Relaxed structures from a DFT study of these cases:
- tetrakis(dimethylamido)hafnium adsorbed on a full inhibitor layer of butylsilane (bound by SiH3(nBu) → SiC4H11* + ½ H2; 4.7 per nm²) on bare W(110)
- the reaction Hf(NMe2)4 → C8H23HfN4* + H* (by C-H scission; Hf(NMe2)4 = tetrakis(dimethylamido)hafnium) at a full inhibitor layer of butylsilane (bound by SiH3(nBu) → SiC4H11* + ½ H2; 4.7 per nm²) on bare W(110)
- the reaction [C4H10Si]H* + Hf(NMe2)4 → [C4H10Si]Hf(NMe2)3* + HNMe2 (Hf(NMe2)4 = tetrakis(dimethylamido)hafnium) at a full inhibitor layer of butylsilane (bound by SiH3(nBu) → SiC4H11* + ½ H2; 4.7 per nm²) on bare W(110)
- the reaction Hf(NMe2)4 → Hf(NMe2)3* + NMe2* (Hf(NMe2)4 = tetrakis(dimethylamido)hafnium) at a full inhibitor layer of butylsilane (bound by SiH3(nBu) → SiC4H11* + ½ H2; 4.7 per nm²) on bare W(110)
- tetrakis(dimethylamido)hafnium adsorbed on a full inhibitor layer of butylsilane (bound by SiH3(nBu) → SiC4H11* + ½ H2; 4.7 per nm²), less one molecule per cell, on bare W(110)
- the reaction [C4H10Si]H* + Hf(NMe2)4 → [C4H10Si]Hf(NMe2)3* + HNMe2 (Hf(NMe2)4 = tetrakis(dimethylamido)hafnium) at a full inhibitor layer of butylsilane (bound by SiH3(nBu) → SiC4H11* + ½ H2; 4.7 per nm²), less one molecule per cell, on bare W(110)
- the reaction Hf(NMe2)4 → C8H23HfN4* + H* (by C-H scission; Hf(NMe2)4 = tetrakis(dimethylamido)hafnium) at a full inhibitor layer of butylsilane (bound by SiH3(nBu) → SiC4H11* + ½ H2; 4.7 per nm²), less one molecule per cell, on bare W(110)
- the reaction Hf(NMe2)4 → Hf(NMe2)3* + NMe2* (Hf(NMe2)4 = tetrakis(dimethylamido)hafnium) at a full inhibitor layer of butylsilane (bound by SiH3(nBu) → SiC4H11* + ½ H2; 4.7 per nm²), less one molecule per cell, on bare W(110)

They can include metastable forms and reference structures, such as a clean host or a free molecule. Learned potentials proposed many of the starting structures, and made any amorphous part.

A slab (C32H90HfN4Si6W84), relaxed in r2SCAN+rVV10 with the first 42 atoms held:
217
Lattice="12.9382 0 0 -5.9863 11.47 0 0 0 32.5" pbc="T T F"
W 3.862 0.273 6
W 11.586 0.819 6
W 6.373 1.365 6
W 1.159 1.912 6
W 8.883 2.458 6
W 3.669 3.004 6
W -1.545 3.55 6
W 6.179 4.096 6
W 0.965 4.643 6
W 8.69 5.189 6
W 3.476 5.735 6
W -1.738 6.281 6
W 5.986 6.827 6
W 0.772 7.374 6
W 8.497 7.92 6
W 3.283 8.466 6
W -1.931 9.012 6
W 5.793 9.558 6
W 0.579 10.104 6
W -4.635 10.651 6
W 3.09 11.197 6
W 0 0 8.235
W 7.724 0.546 8.235
W 2.51 1.092 8.235
W 10.235 1.639 8.235
W 5.021 2.185 8.235
W -0.193 2.731 8.235
W 7.531 3.277 8.235
W 2.317 3.823 8.235
W 10.042 4.37 8.235
W 4.828 4.916 8.235
W -0.386 5.462 8.235
W 7.338 6.008 8.235
W 2.124 6.554 8.235
W -3.09 7.101 8.235
W 4.635 7.647 8.235
W -0.579 8.193 8.235
W 7.145 8.739 8.235
W 1.931 9.285 8.235
W -3.283 9.832 8.235
W 4.441 10.378 8.235
W -0.772 10.924 8.235
W 1.155 1.918 10.446
W -1.742 6.281 10.448
W 5.988 6.822 10.443
W -4.631 10.662 10.438
W 3.859 0.274 10.486
W 11.583 0.828 10.46
W 6.378 1.336 10.47
W 8.884 2.48 10.452
W 3.673 3 10.456
W -1.545 3.553 10.454
W 6.196 4.083 10.458
W 0.976 4.638 10.486
W 8.695 5.208 10.457
W 3.482 5.727 10.478
W 0.774 7.377 10.474
W 8.477 7.94 10.478
W 3.274 8.46 10.481
W -1.927 9.018 10.486
W 5.783 9.557 10.494
W 0.579 10.084 10.469
W 3.085 11.184 10.498
W 7.739 0.581 12.604
W 2.495 1.121 12.637
W 7.519 3.263 12.605
W 4.856 4.894 12.632
W 7.152 8.731 12.627
W 10.221 1.632 12.692
W 5.055 2.227 12.702
W -0.178 2.728 12.697
W 10.035 4.358 12.67
W -0.394 5.461 12.671
W 7.335 6.02 12.691
W 2.122 6.569 12.684
W -3.099 7.104 12.707
W 4.68 7.667 12.683
W -0.585 8.173 12.701
W -3.318 9.862 12.733
W 4.43 10.359 12.692
W -0.797 10.913 12.731
W -5.974 11.456 12.664
W 2.35 3.83 12.778
W 1.945 9.277 12.806
H 0.878 10.762 13.631
H 6.791 11.218 14.445
H 10.178 1.504 14.5
H 5.121 2.181 14.532
H 9.97 4.22 14.464
H -0.346 5.606 14.457
H 7.243 5.745 14.49
Si 3.854 6.115 14.531
H 2.257 6.62 14.535
H 4.63 7.623 14.524
H -0.593 8.287 14.537
H -3.472 9.79 14.514
Si 4.007 0.86 14.556
Si 11.918 1.285 14.562
H 2.239 3.862 14.624
Si 0.546 4.135 14.618
Si 8.97 5.635 14.563
Si -2.255 8.498 14.609
H 4.593 9.649 14.621
H -0.884 11.032 14.561
C 1.847 9.192 15.156
H 3.661 11.111 15.273
H 1.268 8.308 15.43
H 1.219 10.062 15.414
C 4.045 10.117 15.515
H 5.175 3.897 15.922
N 3.049 9.205 15.968
H 4.878 10.222 16.232
C 3.804 0.881 16.424
C 11.916 1.151 16.441
H 9.671 3.457 16.388
C 9.037 5.511 16.436
C 4.024 5.676 16.353
C 0.32 4.446 16.474
C -2.472 8.712 16.474
H -0.767 4.335 16.609
H 3.055 5.25 16.627
H 6.108 5.197 16.619
H 0.505 5.52 16.608
H 6.018 8.154 16.575
H -3.537 8.465 16.595
H 7.06 10.778 16.567
H 3.012 0.168 16.667
H 1.073 0.74 16.743
H 3.394 1.87 16.664
C 5.143 4.683 16.686
H -2.951 5.98 16.71
H -2.417 9.787 16.66
H 10.961 0.743 16.772
H 7.993 0.184 16.851
H -0.985 2.165 16.851
H 8.02 3.656 16.927
H 8.249 6.135 16.868
H 4.137 6.598 16.931
H -0.429 11.166 16.906
C 0.108 0.307 17.021
C 9.024 4.092 17.006
H 5.766 1.419 17.131
H 9.232 1.405 17.153
H -1.37 6.978 17.239
C 5.05 0.602 17.265
H 1.136 2.602 17.296
C 1.069 3.662 17.549
C 8.543 0.706 17.642
H 2.103 4.013 17.6
C -1.658 7.989 17.552
C 6.312 8.147 17.63
H -0.717 8.526 17.724
H 7.201 8.786 17.734
H 1.987 6.76 17.902
H 6.628 7.121 17.873
Hf 3.379 9.281 17.985
H 4.089 3.419 18.07
C 4.995 4.035 18.063
H 7.817 1.315 18.192
H 5.828 3.338 18.211
C 9.521 4.039 18.45
C -0.007 0.175 18.536
H 10.471 4.581 18.499
N 5.228 8.569 18.487
N 3.226 11.237 18.522
H -3.451 7.471 18.592
C 4.696 0.42 18.739
H 9.749 3.004 18.716
H -4.475 10.113 18.748
C -2.484 7.922 18.841
H -1.912 10.994 18.822
H 6.078 11.017 18.756
C 0.441 3.815 18.933
H 0.531 6.961 18.866
C 1.623 7.042 18.898
H 2.088 0.278 19.025
H -0.221 1.158 18.967
H -0.517 3.283 18.955
H 4.065 1.257 19.06
H 0.198 4.867 19.099
H 4.127 5.724 19.129
C 4.949 5.012 19.226
H 8.273 5.639 19.238
N 2.066 8.372 19.245
H -2.71 8.945 19.157
C -4.743 11.079 19.18
H 5.873 5.587 19.279
H 0.607 11.008 19.334
H 10.44 1.182 19.522
H 7.631 4.017 19.501
C 8.55 4.608 19.472
H 1.991 6.285 19.609
C 5.881 0.29 19.684
C 9.701 0.394 19.727
H -1.606 6.142 19.73
H 6.416 1.238 19.779
H 1.621 2.272 19.907
C 5.588 8.499 19.89
C -1.872 7.165 20.008
C 1.348 3.32 20.05
H 2.274 3.899 20.081
H 6.387 9.209 20.148
H 4.833 4.489 20.179
H 5.94 7.497 20.173
H 8.88 0.855 20.297
H -4.862 10.938 20.258
H -0.97 7.651 20.378
H 4.204 11.133 20.377
H 8.98 4.604 20.476
H 4.723 8.724 20.523
C 1.732 8.739 20.6
H 5.551 0.002 20.684
H -2.579 7.105 20.838
H 0.649 8.821 20.761
H 2.163 9.712 20.849
H 0.867 3.408 21.027
H 2.113 7.999 21.323

A slab (C32H90HfN4Si6W84), relaxed in r2SCAN+rVV10 with the first 42 atoms held:
217
Lattice="12.9382 0 0 -5.9863 11.47 0 0 0 32.5" pbc="T T F"
W 3.862 0.273 6
W 11.586 0.819 6
W 6.373 1.365 6
W 1.159 1.912 6
W 8.883 2.458 6
W 3.669 3.004 6
W -1.545 3.55 6
W 6.179 4.096 6
W 0.965 4.643 6
W 8.69 5.189 6
W 3.476 5.735 6
W -1.738 6.281 6
W 5.986 6.827 6
W 0.772 7.374 6
W 8.497 7.92 6
W 3.283 8.466 6
W -1.931 9.012 6
W 5.793 9.558 6
W 0.579 10.104 6
W -4.635 10.651 6
W 3.09 11.197 6
W 0 0 8.235
W 7.724 0.546 8.235
W 2.51 1.092 8.235
W 10.235 1.639 8.235
W 5.021 2.185 8.235
W -0.193 2.731 8.235
W 7.531 3.277 8.235
W 2.317 3.823 8.235
W 10.042 4.37 8.235
W 4.828 4.916 8.235
W -0.386 5.462 8.235
W 7.338 6.008 8.235
W 2.124 6.554 8.235
W -3.09 7.101 8.235
W 4.635 7.647 8.235
W -0.579 8.193 8.235
W 7.145 8.739 8.235
W 1.931 9.285 8.235
W -3.283 9.832 8.235
W 4.441 10.378 8.235
W -0.772 10.924 8.235
W 11.582 0.835 10.449
W 1.148 1.929 10.434
W -1.743 6.284 10.449
W 5.989 6.815 10.442
W -4.625 10.662 10.435
W 3.864 0.28 10.474
W 6.38 1.34 10.482
W 8.866 2.455 10.487
W 3.674 3.009 10.458
W -1.555 3.555 10.461
W 6.198 4.073 10.472
W 0.974 4.647 10.489
W 8.697 5.199 10.465
W 3.486 5.727 10.48
W 0.77 7.373 10.456
W 8.479 7.938 10.475
W 3.273 8.452 10.468
W -1.933 9.023 10.479
W 5.796 9.553 10.475
W 0.592 10.096 10.488
W 3.085 11.193 10.502
W 2.474 1.139 12.596
W 7.52 3.225 12.628
W 7.162 8.733 12.623
W 4.469 10.36 12.596
W -5.97 11.456 12.647
W 10.229 1.634 12.714
W 5.037 2.226 12.717
W -0.19 2.738 12.699
W 10.024 4.356 12.697
W 4.857 4.895 12.657
W -0.404 5.467 12.668
W 7.325 6.019 12.682
W 2.111 6.618 12.691
W -3.085 7.116 12.685
W 4.688 7.677 12.679
W -0.561 8.206 12.681
W 1.934 9.312 12.725
W -3.318 9.873 12.748
W -0.799 10.942 12.687
W 7.767 0.505 12.767
W 2.351 3.848 12.779
H 6.813 11.194 14.407
Si 3.913 0.798 14.499
Si 11.95 1.267 14.543
H 10.176 1.42 14.517
H 4.989 2.182 14.54
H 10.001 4.356 14.526
H -0.382 5.597 14.461
Si 8.978 5.747 14.548
H 7.234 5.862 14.484
Si 3.81 6.127 14.501
H 2.205 6.877 14.489
H 4.65 7.682 14.508
H -0.513 8.258 14.493
H -3.466 9.733 14.547
H -0.853 11.138 14.52
H 2.258 3.789 14.619
Si 0.573 4.159 14.594
Si -2.218 8.467 14.568
N 2.139 10.405 14.602
H 4.315 10.617 14.659
C 3.437 10.299 15.257
H 0.192 10.04 15.358
H 3.624 9.276 15.599
C 1.218 10.071 15.696
H 7.873 1.614 16.029
H 9.652 3.149 16.112
H 7.262 4.115 16.067
H 1.476 9.087 16.118
H 3.498 10.972 16.127
C 3.608 0.958 16.359
C 11.978 0.976 16.432
H 2.882 1.778 16.416
C 8.75 5.656 16.436
C 3.83 5.934 16.389
C -2.156 8.702 16.443
H 6.516 10.355 16.374
H -5.053 11.424 16.379
C 0.442 4.506 16.459
H 0.613 5.589 16.519
H 1.306 10.811 16.507
H 5.429 2.038 16.619
H 4.046 4.877 16.586
H -1.933 9.769 16.57
H 3.097 0.069 16.735
H -0.626 4.382 16.702
H 8.169 6.543 16.711
H 10.953 0.795 16.781
C 8.011 4.375 16.829
H 2.813 6.123 16.754
H -0.189 7.879 16.817
H -3.178 8.572 16.813
C 6.897 11.278 16.83
H -0.627 1.905 16.906
H 5.842 6.556 16.862
H 4.682 7.86 16.912
C 8.229 1.865 17.04
C 8.971 3.199 16.971
H 9.712 5.724 16.958
C 4.845 1.299 17.179
H 2.348 3.81 17.197
C 4.817 6.801 17.164
H 5.478 0.406 17.266
H 8.844 1.001 17.339
C -1.172 7.911 17.299
H -1.489 6.866 17.392
C 1.303 3.825 17.517
H 7.298 1.907 17.636
H 1.021 2.773 17.647
H 9.681 3.407 17.813
H 7.439 4.501 17.763
H 7.709 9.007 18.103
H -3.915 10.156 18.301
C 7.055 11.055 18.328
H 3.977 2.795 18.433
C 4.546 1.869 18.563
H -0.708 9.578 18.551
C -4.925 9.913 18.633
H 1.59 5.578 18.706
C 4.659 6.627 18.672
C -1.04 8.541 18.685
H 0.469 0.505 18.803
C 1.187 4.57 18.844
H 6.073 10.847 18.775
H 4.749 5.56 18.918
H 1.739 10.224 18.95
H 2.794 0.698 19.05
H 11.191 1.449 19.025
H 5.485 2.167 19.047
H 3.637 6.908 18.956
H 0.122 4.72 19.061
H -2.033 8.603 19.147
H 6.792 0.243 19.153
H -0.72 2.864 19.21
H 6.685 7.155 19.246
H 0.919 7.758 19.182
H 5.568 8.507 19.234
C 3.776 0.919 19.469
Hf 8.761 2.198 19.51
C 5.656 7.445 19.478
C -0.083 7.814 19.617
C 1.52 11.042 19.648
H -1.684 11.436 19.583
H -4.882 9.682 19.701
C 11.538 2.2 19.752
H -0.414 6.789 19.797
H 2.951 3.916 19.927
H 8.173 4.884 19.881
N 8.716 0.279 20.044
C 1.865 3.911 20.037
H 1.555 2.868 20.148
H 6.424 4.919 20.127
H 3.939 10.025 20.09
N 10.416 2.908 20.341
H 3.622 1.341 20.465
H -0.824 1.651 20.508
C 7.362 4.522 20.528
H 1.004 10.617 20.519
N 7.339 3.069 20.588
H 5.509 7.336 20.556
H -0.002 8.314 20.586
C 3.662 10.876 20.725
H -1.475 4.648 20.906
H 1.626 4.435 20.967
H 4.57 11.414 20.996
H 5.338 2.947 21.232
C 10.806 3.88 21.334
H 6.303 1.483 21.483
C 6.334 2.573 21.502
H 7.524 4.962 21.521
H 3.219 10.47 21.644
H 9.927 4.369 21.752
H -1.584 3.399 22.154
H 6.547 2.897 22.529

A slab (C32H90HfN4Si6W84), relaxed in r2SCAN+rVV10 with the first 42 atoms held:
217
Lattice="12.9382 0 0 -5.9863 11.47 0 0 0 32.5" pbc="T T F"
W 3.862 0.273 6
W 11.586 0.819 6
W 6.373 1.365 6
W 1.159 1.912 6
W 8.883 2.458 6
W 3.669 3.004 6
W -1.545 3.55 6
W 6.179 4.096 6
W 0.965 4.643 6
W 8.69 5.189 6
W 3.476 5.735 6
W -1.738 6.281 6
W 5.986 6.827 6
W 0.772 7.374 6
W 8.497 7.92 6
W 3.283 8.466 6
W -1.931 9.012 6
W 5.793 9.558 6
W 0.579 10.104 6
W -4.635 10.651 6
W 3.09 11.197 6
W 0 0 8.235
W 7.724 0.546 8.235
W 2.51 1.092 8.235
W 10.235 1.639 8.235
W 5.021 2.185 8.235
W -0.193 2.731 8.235
W 7.531 3.277 8.235
W 2.317 3.823 8.235
W 10.042 4.37 8.235
W 4.828 4.916 8.235
W -0.386 5.462 8.235
W 7.338 6.008 8.235
W 2.124 6.554 8.235
W -3.09 7.101 8.235
W 4.635 7.647 8.235
W -0.579 8.193 8.235
W 7.145 8.739 8.235
W 1.931 9.285 8.235
W -3.283 9.832 8.235
W 4.441 10.378 8.235
W -0.772 10.924 8.235
W 1.149 1.921 10.443
W 3.673 3.004 10.449
W 5.987 6.821 10.411
W -4.638 10.659 10.429
W 3.868 0.279 10.477
W 11.584 0.831 10.476
W 6.379 1.336 10.484
W 8.867 2.466 10.468
W -1.546 3.56 10.453
W 6.185 4.092 10.488
W 0.968 4.638 10.474
W 8.706 5.194 10.462
W 3.478 5.727 10.484
W -1.737 6.291 10.453
W 0.781 7.362 10.493
W 8.479 7.933 10.466
W 3.263 8.47 10.462
W -1.926 9.018 10.498
W 5.786 9.568 10.483
W 0.577 10.082 10.484
W 3.093 11.19 10.501
W 7.708 0.525 12.639
W 2.495 1.124 12.594
W 4.822 4.918 12.641
W 7.314 6.017 12.64
W 4.668 7.645 12.597
W 7.139 8.72 12.605
W 10.236 1.632 12.71
W 5.057 2.243 12.694
W -0.173 2.75 12.699
W 7.55 3.261 12.671
W 2.336 3.859 12.734
W 10.045 4.357 12.672
W -0.389 5.491 12.68
W 2.136 6.58 12.702
W -3.101 7.095 12.713
W 1.938 9.252 12.729
W -3.304 9.882 12.682
W 4.421 10.364 12.71
W -5.977 11.461 12.702
W -0.597 8.201 12.759
W -0.78 10.914 12.758
H 9.368 0.318 13.725
H -4.978 10.033 13.703
H 9.339 2.986 13.791
H -0.223 5.743 14.439
H 4.898 7.83 14.373
H -0.014 0.042 14.535
Si 3.977 0.86 14.525
H 5.093 2.23 14.519
Si 8.914 5.597 14.522
H 7.211 5.84 14.451
Si 11.923 1.363 14.586
H 2.328 4.096 14.581
Si 0.6 4.18 14.607
Si 3.248 8.069 14.63
Si -2.397 8.526 14.597
H -0.72 11.216 14.599
H -0.731 8.36 14.655
H 4.649 5.523 14.882
H 1.956 11.313 15.349
H 5.647 9.557 15.4
H 8.721 1.359 15.829
C 4.699 5.875 15.929
H 5.604 6.485 15.973
H 6.641 8.235 16.023
H -3.932 9.588 16.044
H 2.555 6.159 16.075
H 1.07 7.966 16.114
H 0.347 10.122 16.087
C 8.096 0.53 16.189
H 3.047 2.18 16.214
C 3.475 6.749 16.158
C 3.49 1.181 16.318
C -2.929 9.222 16.29
C 6.203 9.218 16.276
C 11.592 1.235 16.436
H 5.717 4.079 16.367
C 8.985 5.657 16.4
H 7.044 9.911 16.399
H -2.33 10.131 16.379
H 10.861 0.425 16.541
H 7.119 0.947 16.465
C 0.268 4.401 16.476
H -0.112 5.426 16.55
H 2.658 0.52 16.577
H -0.617 3.776 16.645
H -2.974 6.115 16.585
H 11.04 2.147 16.696
H 4.008 3.992 16.713
H 8.242 6.418 16.675
C 4.883 4.642 16.803
N 1.16 8.423 17.026
C 0.226 9.556 17.008
H 9.599 3.711 17.102
H -0.791 9.191 17.067
H 0.352 0.115 17.181
H 5.354 1.871 17.158
H 7.869 3.977 17.22
H 3.5 7.079 17.215
C 8.843 4.467 17.342
Hf 3.32 9.38 17.325
N 2.734 11.325 17.315
C -0.217 1.013 17.441
C 4.542 1.184 17.42
H 0.501 1.832 17.397
H 4.998 0.194 17.499
H 1.759 3.199 17.517
N 5.379 9.194 17.469
C 1.264 4.168 17.61
H 2.075 4.899 17.562
H -3.914 7.95 17.728
C -2.988 8.521 17.653
H -0.229 7.039 17.823
H -2.184 7.788 17.782
H 0.43 10.199 17.863
H 9.435 1.686 18.064
C 0.74 7.48 18.071
H 1.473 6.689 18.192
C 5.175 4.946 18.264
C 8.871 0.808 18.392
H 5.941 5.723 18.354
H 6.603 7.903 18.635
C 6.22 8.939 18.617
H 7.103 9.593 18.597
H -3.689 10.299 18.609
H 7.885 1.169 18.724
H 3.648 2.618 18.738
C 3.974 1.574 18.78
H 5.54 4.062 18.792
C 9.015 4.946 18.786
H 4.284 5.29 18.794
C -2.944 9.52 18.802
H -1.976 10.034 18.807
H 11.515 0.005 18.892
C 12.181 0.871 18.864
H 9.999 5.425 18.874
H 3.076 0.981 18.977
C 0.577 4.254 18.975
H -0.054 5.148 19.005
H 8.284 5.742 18.972
H 0.643 8.014 19.014
H 11.552 1.741 19.088
H -0.113 3.412 19.075
H 9.385 0.38 19.251
N 2.996 9.041 19.318
H 4.221 7.324 19.383
H 5.694 9.124 19.553
H 5.882 1.967 19.742
H 1.587 10.568 19.703
H 9.659 3.121 19.775
H 7.913 3.363 19.779
H -5.086 11.296 19.804
C 0.31 0.734 19.939
C 4.97 1.389 19.916
H 1.001 1.579 19.925
C 8.875 3.876 19.857
H 5.263 0.339 20.011
C 3.532 7.887 20.013
C 1.546 4.279 20.149
H 2.216 5.14 20.084
H 2.175 3.387 20.172
H -4.178 8.401 20.19
C -3.194 8.878 20.158
C 2.114 9.765 20.214
H 2.727 7.21 20.336
H -2.449 8.104 20.367
H 1.36 9.096 20.66
H -0.136 0.687 20.935
H 4.555 1.705 20.875
H 8.938 4.312 20.856
H 4.082 8.183 20.919
H -3.15 9.611 20.966
H 1.018 4.339 21.103
H 2.672 10.206 21.054

A slab (C30H83HfN3Si6W84), relaxed in r2SCAN+rVV10 with the first 42 atoms held:
207
Lattice="12.9382 0 0 -5.9863 11.47 0 0 0 32.5" pbc="T T F"
W 3.862 0.273 6
W 11.586 0.819 6
W 6.373 1.365 6
W 1.159 1.912 6
W 8.883 2.458 6
W 3.669 3.004 6
W -1.545 3.55 6
W 6.179 4.096 6
W 0.965 4.643 6
W 8.69 5.189 6
W 3.476 5.735 6
W -1.738 6.281 6
W 5.986 6.827 6
W 0.772 7.374 6
W 8.497 7.92 6
W 3.283 8.466 6
W -1.931 9.012 6
W 5.793 9.558 6
W 0.579 10.104 6
W -4.635 10.651 6
W 3.09 11.197 6
W 0 0 8.235
W 7.724 0.546 8.235
W 2.51 1.092 8.235
W 10.235 1.639 8.235
W 5.021 2.185 8.235
W -0.193 2.731 8.235
W 7.531 3.277 8.235
W 2.317 3.823 8.235
W 10.042 4.37 8.235
W 4.828 4.916 8.235
W -0.386 5.462 8.235
W 7.338 6.008 8.235
W 2.124 6.554 8.235
W -3.09 7.101 8.235
W 4.635 7.647 8.235
W -0.579 8.193 8.235
W 7.145 8.739 8.235
W 1.931 9.285 8.235
W -3.283 9.832 8.235
W 4.441 10.378 8.235
W -0.772 10.924 8.235
W 1.152 1.917 10.447
W -1.546 3.56 10.448
W 5.987 6.824 10.416
W -4.636 10.658 10.438
W 3.866 0.276 10.485
W 11.587 0.831 10.474
W 6.377 1.336 10.487
W 8.863 2.466 10.465
W 3.674 3 10.453
W 6.183 4.092 10.492
W 0.969 4.632 10.463
W 8.705 5.198 10.464
W 3.482 5.724 10.482
W -1.744 6.295 10.45
W 0.781 7.36 10.474
W 8.48 7.934 10.475
W 3.267 8.469 10.46
W -1.931 9.02 10.497
W 5.788 9.571 10.486
W 0.58 10.082 10.48
W 3.093 11.192 10.497
W 7.708 0.526 12.649
W 2.499 1.122 12.608
W 4.819 4.916 12.643
W 7.312 6.025 12.649
W 4.667 7.653 12.608
W 7.139 8.725 12.616
W 10.234 1.638 12.695
W 5.057 2.237 12.706
W -0.172 2.758 12.697
W 7.547 3.267 12.667
W 2.331 3.854 12.736
W 10.044 4.36 12.664
W -0.395 5.488 12.656
W 2.131 6.56 12.67
W -3.102 7.106 12.747
W -0.583 8.187 12.726
W 1.936 9.259 12.705
W -3.301 9.871 12.711
W 4.425 10.366 12.698
W -5.979 11.469 12.715
W -0.777 10.9 12.76
H 9.386 0.316 13.714
H -4.978 10.04 13.722
H 9.341 2.989 13.783
H -0.236 5.783 14.4
H 4.856 7.878 14.41
Si 4 0.822 14.539
H 5.099 2.207 14.534
Si 8.89 5.568 14.522
H 7.186 5.817 14.456
H 12.893 0.067 14.551
Si 11.89 1.394 14.577
H 2.305 4.077 14.589
Si 0.585 4.222 14.604
Si 3.163 7.963 14.595
H -0.576 8.336 14.576
Si -2.254 8.567 14.605
H -0.662 11.193 14.586
H 4.712 5.514 14.937
H 7.676 0.168 15.147
H 8.737 1.475 15.743
H 5.92 9.846 15.758
H 2.454 6.048 15.915
C 8.016 0.704 16.047
C 4.603 5.825 15.992
C 3.34 6.662 16.109
H 5.488 6.441 16.187
H 3.022 1.992 16.348
H 6.636 8.32 16.274
C 3.546 1.027 16.356
C 11.54 1.288 16.421
C 8.956 5.52 16.394
C -2.424 9.131 16.412
H -3.34 9.733 16.399
H 10.827 0.46 16.534
H 7.139 1.216 16.461
H 5.457 3.941 16.489
C 0.191 4.506 16.458
H -0.217 5.525 16.478
H -1.6 9.845 16.537
H 2.774 0.286 16.579
H -0.685 3.863 16.615
H -2.944 5.78 16.622
H 1.02 8.219 16.642
C 6.213 9.27 16.642
H 10.975 2.189 16.691
H 3.724 3.993 16.667
H 8.352 6.389 16.689
C 4.635 4.568 16.852
H 0.429 0.291 17.002
H 9.179 3.468 17.045
Hf 3.156 9.285 16.963
N 2.588 11.238 16.994
H 7.521 4.033 17.064
H 7.024 9.811 17.149
H 3.229 6.976 17.161
H 5.302 1.859 17.299
C 8.553 4.338 17.268
H 5.218 0.114 17.403
C -0.223 1.089 17.373
H 0.403 1.982 17.395
C 4.608 1.026 17.451
N 5.092 9.052 17.537
H 1.717 3.421 17.585
C 1.143 4.352 17.642
H 1.885 5.152 17.632
H -1.671 7.457 17.584
H -3.403 7.631 17.608
C -2.475 8.2 17.62
C 0.869 8.149 17.746
H 0.588 7.102 17.926
H 0.015 8.796 17.968
H 9.379 1.273 18.243
C 8.725 0.393 18.295
C 4.805 4.838 18.339
H 5.767 5.318 18.537
N 2.048 8.554 18.477
H 6.118 7.549 18.604
H 7.756 0.719 18.698
C 8.699 4.733 18.74
H 4.023 5.497 18.726
H 5.638 11.318 18.732
C 12.246 0.748 18.784
C 3.978 1.136 18.835
C 5.536 8.465 18.784
H 3.239 0.339 18.947
H 3.414 2.075 18.892
H 4.772 3.914 18.921
H 9.741 5.027 18.921
H 8.104 5.639 18.909
C -2.418 8.957 18.944
H -1.579 9.662 18.94
C 0.396 4.404 18.973
H -0.275 5.272 18.971
H -3.321 9.573 19.03
H 3.187 11.175 19.022
H 11.587 1.548 19.144
H -0.256 3.527 19.058
H 6.185 9.155 19.346
H 4.688 8.196 19.418
H -4.901 11.18 19.449
H 7.275 3.306 19.519
H 8.954 2.804 19.704
C 8.284 3.664 19.736
C 0.447 0.538 19.768
H 1.079 1.427 19.84
H 5.535 0.115 19.943
H 5.72 1.865 19.909
C 1.813 8.768 19.879
C 4.984 1.06 19.972
H 1.934 5.396 20.131
H -1.395 7.428 20.087
C -2.307 8.03 20.145
H 1.013 9.504 20.053
H 2.028 3.64 20.185
C 1.332 4.484 20.171
H -3.152 7.338 20.187
H 1.515 7.838 20.385
H 2.719 9.134 20.367
H 0.079 0.306 20.769
H 8.288 4.05 20.758
H 4.497 1.13 20.947
H 0.785 4.482 21.115
H -2.281 8.586 21.084
